compound & system & theory & remark & theoretical mean energy of the lowest impurity band in the gap (above the valence band edge) [eV] & theoretical bottom of the lowest impurity band in the gap (above the valence band edge) [eV] & theoretical top of the lowest impurity band in the gap (above the valence band edge) [eV] & filling of the lowest impurity band in the gap [%] & share on Ge of the lowest impurity band in the gap [%] & share on Ge's neighbors of the lowest impurity band in the gap [%] \\
\hline
MgZnO2 (Pmc21) with Ge on 12.5% of the Zn sites (2.6×10²¹ cm⁻³) & ordered alloy, periodic array of neutral dopants, at the undoped r2SCAN lattice, site symmetry m, no spin-orbit coupling & r2SCAN & not checked against measurements; the host is distorted throughout the cell; another form is close in energy, and other methods may prefer it & 0.20 & 0.06 & 0.29 & 100 & 8 & 22 \\